First-principles data

formula, case, theory, remark, A_iso(⁶⁹Ga) [MHz], ⁶⁹Ga anisotropic hyperfine parameter b (A∥ = a + 2b) [MHz]
wurtzite gallium(III) nitride, "Li-on-Ga substitution neighboring a Si-on-Ga substitution, charge +1, spin 1, about C1 symmetry, nucleus: Ga with 4 N at 1.92 to 1.98 Å, 1.94 Å from the atom with the most spin", PBEsol on HSE06 geometries, the isotropic part lacks core polarization, -36.8, 0.75